Computed values

- BAs (F-43m) with 3.12% of the B atoms replaced by Sn (1.1×10²¹ cm⁻³), neutral dopants on a regular lattice, r2SCAN cell of the dopant-free crystal, SOC off: TASK on r2SCAN geometries (remark: not checked against measurements) number of free electrons per dopant atom 1
- P63mc phase of GaN incorporating 2.7×10²¹ Ti atoms per cm³ in place of 6.25% of its Ga atoms, neutral dopants in periodic images, cell of undoped host at r2SCAN, C_s, no SOC: LAK on r2SCAN geometries (remark: not checked against measurements; another form is close in energy, and other methods may prefer it; one dopant per cell can't show mixed charge states; dopant states pin the Fermi level, so the carrier count is an estimate) number of free electrons per dopant atom 0.06
- Zn2SnO4 (P4122) doped with 3.1×10^21 cm^-3 Ta on Sn sites (25% substitution), neutral dopants on a regular lattice, r2SCAN cell of the dopant-free crystal, SOC off: LAK on r2SCAN geometries (remark: not checked against measurements; one dopant per cell can't show mixed charge states) number of free electrons per dopant atom 1
- GaP (F-43m) with Sn on 3.12% of the Ga sites (7.7×10²⁰ cm⁻³), periodic array of neutral dopants, at the undoped r2SCAN lattice, no spin-orbit coupling: LAK on r2SCAN geometries (remark: not checked against measurements) number of free electrons per dopant atom 1
- P63mc phase of InN incorporating 2.0×10²¹ S atoms per cm³ in place of 6.25% of its N atoms, neutral dopants on a regular lattice, r2SCAN cell of the dopant-free crystal, SOC off: LAK on r2SCAN geometries (remark: not checked against measurements) number of free electrons per dopant atom 1